transition-state theory on ωB97M-V//r²SCAN+rVV10 predicts that the reaction SiH3Cl → SiH3* + Cl* on a-Al<sub>2</sub>O<sub>3</sub> with a surface OH coverage of 7.2 per nm² (1.11 nm² slab cell, gas phase at 10 Pa) (remark: r2SCAN+rVV10 missed its lab check on sticking probabilities; a lower path may exist; a product has no bond to the surface, and might desorb; includes a surface proton's move; one patch of a glass that a learned potential made; the product can fall back, so it assumes a further step that takes 1 s; the slab has a lower form; with estimated vibrations) has a log10 of the net turnover frequency in s⁻¹ at 150 °C, neglecting competing reactions of -4.2, a log10 of the net turnover frequency in s⁻¹ at 250 °C, neglecting competing reactions of -4.1, a log10 of the net turnover frequency in s⁻¹ at 350 °C, neglecting competing reactions of -5.6 and a log10 of the net turnover frequency in s⁻¹ at 450 °C, neglecting competing reactions of -6.7.
transition-state theory on r²SCAN+rVV10 predicts that the reaction OH* + toluidine → C7H8N* + H2O (toluidine = p-toluidine) on a-HfO<sub>2</sub> with a surface OH coverage of 6.7 per nm² (1.19 nm² slab cell, gas phase at 10 Pa) (remark: this method missed its lab check on sticking probabilities; one patch of a glass that a learned potential made; with estimated vibrations) has a log10 of the net turnover frequency in s⁻¹ at 150 °C, neglecting competing reactions of -6.6, a log10 of the net turnover frequency in s⁻¹ at 250 °C, neglecting competing reactions of -3.0, a log10 of the net turnover frequency in s⁻¹ at 350 °C, neglecting competing reactions of -2.2 and a log10 of the net turnover frequency in s⁻¹ at 450 °C, neglecting competing reactions of -1.7.
transition-state theory on optB88-vdW//r²SCAN+rVV10 gives the reaction Ru(cymene)(chd) → C16H21Ru* + H* (by C-H scission; Ru(cymene)(chd) = (1,3-cyclohexadiene)(p-cymene)ruthenium) on OH-covered Cu<sub>2</sub>O(100) (5.6 bridging OH per nm²), a model for native Cu oxide (1.43 nm² slab cell, gas phase at 10 Pa) (remark: r2SCAN+rVV10 missed its lab check on sticking probabilities; a by-product's leaving isn't counted; a lower path may exist; crowded by its periodic images; the product can fall back, so it assumes a further step that takes 1 s; with estimated vibrations) a log10 of the net turnover frequency in s⁻¹ at 150 °C, neglecting competing reactions of -19.6, a log10 of the net turnover frequency in s⁻¹ at 250 °C, neglecting competing reactions of -18.4, a log10 of the net turnover frequency in s⁻¹ at 350 °C, neglecting competing reactions of -18.1 and a log10 of the net turnover frequency in s⁻¹ at 450 °C, neglecting competing reactions of -17.9.
transition-state theory on rev-vdW-DF2//r²SCAN+rVV10 predicts that the reaction O-[C6H15Si]* + MoCl5 → O-MoCl4* + [C6H15Si]Cl at a full inhibitor layer of (tert-butyl)(dimethylamino)dimethylsilane (bound by SiMe2(tBu)(NMe2) + H* → SiC6H15* + C2H7N; 2.1 per nm²) on a-SiO<sub>2</sub> with a surface OH coverage of 4.1 per nm² (1.45 nm² slab cell, gas phase at 10 Pa) (remark: not checked against measurements; a higher saddle may lie on the way; one patch of a glass that a learned potential made; the slab has a lower form; with estimated vibrations) has a log10 of the net turnover frequency in s⁻¹ at 250 °C, neglecting competing reactions of -25.7, a log10 of the net turnover frequency in s⁻¹ at 400 °C, neglecting competing reactions of -20.3 and a log10 of the net turnover frequency in s⁻¹ at 550 °C, neglecting competing reactions of -16.8.
transition-state theory on HSE06-D3(BJ)//r²SCAN+rVV10 gives the reaction C4H12NSi* + H2O → C4H13NOSi + H* at a full inhibitor layer of bis(dimethylamino)dimethylsilane (bound by SiMe2(NMe2)2 + H* → SiC4H12N* + C2H7N; 3.1 per nm²) on amorphous Ta2O5 with 4.7 OH per nm² (1.27 nm² cell, gas at 10 Pa) (remark: r2SCAN+rVV10 missed its lab check on layers' densities and losses; a higher saddle may lie on the way; one patch of a glass that a learned potential made; the loss may only thin the layer; the slab has a lower form; with estimated vibrations) a log10 of the net turnover frequency in s⁻¹ at 150 °C, neglecting competing reactions of -13.2, a log10 of the net turnover frequency in s⁻¹ at 250 °C, neglecting competing reactions of -10.7, a log10 of the net turnover frequency in s⁻¹ at 350 °C, neglecting competing reactions of -8.9 and a log10 of the net turnover frequency in s⁻¹ at 450 °C, neglecting competing reactions of -7.7.
transition-state theory on rev-vdW-DF2//r²SCAN+rVV10 predicts that the reaction Hf(OtBu)4 → Hf(OtBu)3* + OtBu* (Hf(OtBu)4 = tetrakis(tert-butoxo)hafnium) at a full inhibitor layer of butanal (bound by butanal → C4H7O* + ½ H2; 4.0 per nm²) on W(110) (clean surface) (1.48 nm² slab cell, gas phase at 10 Pa) (remark: not checked against measurements; from a constrained structure, not a true saddle; the final products' energy is unknown; with estimated vibrations) has a log10 of the net turnover frequency in s⁻¹ at 150 °C, neglecting competing reactions of -67.1, a log10 of the net turnover frequency in s⁻¹ at 250 °C, neglecting competing reactions of -55.7 and a log10 of the net turnover frequency in s⁻¹ at 350 °C, neglecting competing reactions of -47.9.
transition-state theory on r²SCAN+rVV10 gives the reaction O-H* + Si3H8 → O-SiH2(SiH3)* + SiH4 on amorphous Si2N2O with 1.7 NH2, 3.4 OH and 3.4 NH per nm² (1.18 nm² cell, gas at 10 Pa) (remark: this method missed its lab check on sticking probabilities; its edge-sharing tetrahedra may be unusually reactive; one patch of a glass that a learned potential made; the slab has a lower form; with estimated vibrations) a log10 of the net turnover frequency in s⁻¹ at 150 °C, neglecting competing reactions of -13.8, a log10 of the net turnover frequency in s⁻¹ at 250 °C, neglecting competing reactions of -11.5, a log10 of the net turnover frequency in s⁻¹ at 350 °C, neglecting competing reactions of -9.9 and a log10 of the net turnover frequency in s⁻¹ at 450 °C, neglecting competing reactions of -8.7.
transition-state theory on optB88-vdW//r²SCAN+rVV10 gives the reaction Zr(NMe2)4 → C8H23N4Zr* + H* (by C-H scission; Zr(NMe2)4 = tetrakis(dimethylamido)zirconium) on Mo(110) (clean surface) (1.12 nm² slab cell, gas phase at 10 Pa) (remark: r2SCAN+rVV10 missed its lab check on sticking probabilities; crowded by its periodic images; with estimated vibrations) a log10 of the net turnover frequency in s⁻¹ at 150 °C, neglecting competing reactions of 4.2, a log10 of the net turnover frequency in s⁻¹ at 250 °C, neglecting competing reactions of 4.1, a log10 of the net turnover frequency in s⁻¹ at 350 °C, neglecting competing reactions of 4.1 and a log10 of the net turnover frequency in s⁻¹ at 450 °C, neglecting competing reactions of 4.1.
transition-state theory on r²SCAN+rVV10 gives the reaction Ru(EtCp)2 → C14H17Ru* + H* (by C-H scission; Ru(EtCp)2 = bis(ethylcyclopentadienyl)ruthenium) at a full inhibitor layer of acetic acid (bound by AcOH → C2H3O2* + ½ H2; 6.7 per nm²), less one molecule per cell, on Cu(111) (clean surface) (1.48 nm² slab cell, gas phase at 10 Pa) (remark: not checked against measurements; an unconfirmed saddle; assumes that the H is carried off; the inhibitors move aside, over an unknown barrier; with estimated vibrations) a log10 of the net turnover frequency in s⁻¹ at 150 °C, neglecting competing reactions of -10.9, a log10 of the net turnover frequency in s⁻¹ at 250 °C, neglecting competing reactions of -8.9 and a log10 of the net turnover frequency in s⁻¹ at 350 °C, neglecting competing reactions of -7.6.
transition-state theory on rev-vdW-DF2//r²SCAN+rVV10 gives the reaction Ru(PhEt)(Et-chd) → Ru(PhEt)* + Et-chd (Ru(PhEt)(Et-chd) = (1-ethyl-1,4-cyclohexadiene)(ethylbenzene)ruthenium) at a full inhibitor layer of butanal (bound by butanal → C4H8O*; 0.9 per nm²) on a-Si<sub>3</sub>N<sub>4</sub> slab terminated by NH<sub>2</sub> (4.3 nm⁻²) and NH (4.3 nm⁻²) (1.16 nm² slab cell, gas phase at 10 Pa) (remark: not checked against measurements; from a constrained structure, not a true saddle; its edge-sharing tetrahedra may be unusually reactive; one patch of a glass that a learned potential made; the slab has a lower form; with estimated vibrations) a log10 of the net turnover frequency in s⁻¹ at 150 °C, neglecting competing reactions of -17.4, a log10 of the net turnover frequency in s⁻¹ at 250 °C, neglecting competing reactions of -13.1 and a log10 of the net turnover frequency in s⁻¹ at 350 °C, neglecting competing reactions of -10.1.
transition-state theory on optB88-vdW//r²SCAN+rVV10 gives the reaction HfCp(OMe)3 → Hf(C5H5)(OMe)2* + OMe* (HfCp(OMe)3 = (cyclopentadienyl)trimethoxohafnium) at a full inhibitor layer of butanethiol (bound by BuSH → C4H9S* + ½ H2; 5.7 per nm²) on Ru(0001) (clean surface) (1.57 nm² slab cell, gas phase at 10 Pa) (remark: not checked against measurements; a structure isn't fully relaxed; from a constrained structure, not a true saddle; the final products' energy is unknown; with estimated vibrations) a log10 of the net turnover frequency in s⁻¹ at 150 °C, neglecting competing reactions of -75.2, a log10 of the net turnover frequency in s⁻¹ at 250 °C, neglecting competing reactions of -61.9 and a log10 of the net turnover frequency in s⁻¹ at 350 °C, neglecting competing reactions of -52.8.
transition-state theory on r²SCAN+rVV10 gives the reaction Ru(tmm)(CO)3 → Ru(tmm)(CO)2* + CO (Ru(tmm)(CO)3 = tricarbonyl(trimethylenemethane)ruthenium) on F-covered TiN(111) with all sites of the next N plane occupied by F (0.93 nm² slab cell, gas phase at 10 Pa) (remark: this method missed its lab check on sticking probabilities; a higher saddle may lie on the way) a log10 of the net turnover frequency in s⁻¹ at 150 °C, neglecting competing reactions of -17.4, a log10 of the net turnover frequency in s⁻¹ at 250 °C, neglecting competing reactions of -13.9, a log10 of the net turnover frequency in s⁻¹ at 350 °C, neglecting competing reactions of -11.5 and a log10 of the net turnover frequency in s⁻¹ at 450 °C, neglecting competing reactions of -9.7.
transition-state theory on ωB97M-V//r²SCAN+rVV10 gives the reaction Si-H* + HfCl4 → Si-Cl* + HfHCl3 on H-terminated 4H-SiC(0001) (one H per surface Si atom) (0.98 nm² slab cell, gas phase at 10 Pa) (remark: r2SCAN+rVV10 missed its lab check on sticking probabilities; on the hexagonally stacked one of this polytype's two terraces; other bonds change too) a log10 of the net turnover frequency in s⁻¹ at 150 °C, neglecting competing reactions of -15.5, a log10 of the net turnover frequency in s⁻¹ at 250 °C, neglecting competing reactions of -12.6, a log10 of the net turnover frequency in s⁻¹ at 350 °C, neglecting competing reactions of -10.7 and a log10 of the net turnover frequency in s⁻¹ at 450 °C, neglecting competing reactions of -9.2.
transition-state theory on r²SCAN+rVV10 predicts that the reaction Hf(NMe2)4 → C8H23HfN4* + H* (by C-H scission; Hf(NMe2)4 = tetrakis(dimethylamido)hafnium) at a full inhibitor layer of (dimethylamino)trimethylsilane (bound by SiMe3(NMe2) → SiC5H14N* + ½ H2; 2.0 per nm²), less one molecule per cell, on Co(0001) (clean surface) (1.47 nm² slab cell, gas phase at 10 Pa) (remark: not checked against measurements; an unconfirmed saddle; assumes that the H is carried off; with estimated vibrations) has a log10 of the net turnover frequency in s⁻¹ at 150 °C, neglecting competing reactions of 0.2, a log10 of the net turnover frequency in s⁻¹ at 250 °C, neglecting competing reactions of -0.9 and a log10 of the net turnover frequency in s⁻¹ at 350 °C, neglecting competing reactions of -1.6.
transition-state theory on optB88-vdW//r²SCAN+rVV10 predicts that the reaction Ru(C6H6)(chd) → C12H13Ru* + H* (by C-H scission; Ru(C6H6)(chd) = (benzene)(1,3-cyclohexadiene)ruthenium) on amorphous MoO<sub>3</sub> with 4.1 × 10¹⁴ OH/cm² (model of Mo native oxide) (1.46 nm² slab cell, gas phase at 10 Pa) (remark: r2SCAN+rVV10 missed its lab check on sticking probabilities; a by-product's leaving isn't counted; a lower path may exist; an upper limit; its electronic state is in doubt; one patch of a glass that a learned potential made; the product can fall back, so it assumes a further step that takes 1 s; with estimated vibrations) has a log10 of the net turnover frequency in s⁻¹ at 150 °C, neglecting competing reactions of -9.8, a log10 of the net turnover frequency in s⁻¹ at 250 °C, neglecting competing reactions of -8.0, a log10 of the net turnover frequency in s⁻¹ at 350 °C, neglecting competing reactions of -7.2 and a log10 of the net turnover frequency in s⁻¹ at 450 °C, neglecting competing reactions of -8.0.
transition-state theory on r²SCAN+rVV10 gives the reaction Ru(chd)(CO)3 → Ru(chd)(CO)2* + CO (Ru(chd)(CO)3 = tricarbonyl(1,3-cyclohexadiene)ruthenium) on silicon (100) surface, 2×1 dimer reconstruction, with one hydrogen atom on each dimer atom (1.18 nm² slab cell, gas phase at 10 Pa) (remark: this method missed its lab check on sticking probabilities) a log10 of the net turnover frequency in s⁻¹ at 150 °C, neglecting competing reactions of -13.3, a log10 of the net turnover frequency in s⁻¹ at 250 °C, neglecting competing reactions of -10.8, a log10 of the net turnover frequency in s⁻¹ at 350 °C, neglecting competing reactions of -9.1 and a log10 of the net turnover frequency in s⁻¹ at 450 °C, neglecting competing reactions of -7.8.
transition-state theory on r²SCAN+rVV10 predicts that the reaction Ge-H* + SnCl4 → Ge-Cl* + SnHCl3 on germanium (100) surface, 2×1 dimer reconstruction, with one hydrogen atom on each dimer atom (1.28 nm² slab cell, gas phase at 10 Pa) (remark: this method missed its lab check on sticking probabilities) has a log10 of the net turnover frequency in s⁻¹ at 150 °C, neglecting competing reactions of -5.6, a log10 of the net turnover frequency in s⁻¹ at 250 °C, neglecting competing reactions of -4.5, a log10 of the net turnover frequency in s⁻¹ at 350 °C, neglecting competing reactions of -3.7 and a log10 of the net turnover frequency in s⁻¹ at 450 °C, neglecting competing reactions of -3.1.
transition-state theory on optB88-vdW//r²SCAN+rVV10 gives the reaction Si2H6 → SiH2(SiH3)* + H* on bare Si0.5Ge0.5(100), with buckled dimers (p(2×2)) (1.22 nm² cell, gas at 10 Pa) (remark: r2SCAN+rVV10 missed its lab check on sticking probabilities; a lower path may exist; one random arrangement of the alloy; the product can fall back, so it assumes a further step that takes 1 s) a log10 of the net turnover frequency in s⁻¹ at 150 °C, neglecting competing reactions of 2.9, a log10 of the net turnover frequency in s⁻¹ at 250 °C, neglecting competing reactions of 2.1, a log10 of the net turnover frequency in s⁻¹ at 350 °C, neglecting competing reactions of 0.3 and a log10 of the net turnover frequency in s⁻¹ at 450 °C, neglecting competing reactions of -1.5.
transition-state theory on r²SCAN+rVV10 predicts that the reaction SiMe2(NMe2)2 → SiMe2(NMe2)* + NMe2* (SiMe2(NMe2)2 = bis(dimethylamino)dimethylsilane) on a-TiO<sub>2</sub> with a surface OH coverage of 4.1 per nm² (1.46 nm² slab cell, gas phase at 10 Pa) (remark: this method missed its lab check on sticking probabilities; a lower path may exist; one patch of a glass that a learned potential made; the product can fall back, so it assumes a further step that takes 1 s; with estimated vibrations) has a log10 of the net turnover frequency in s⁻¹ at 150 °C, neglecting competing reactions of -3.2, a log10 of the net turnover frequency in s⁻¹ at 250 °C, neglecting competing reactions of -6.0, a log10 of the net turnover frequency in s⁻¹ at 350 °C, neglecting competing reactions of -8.0 and a log10 of the net turnover frequency in s⁻¹ at 450 °C, neglecting competing reactions of -9.4.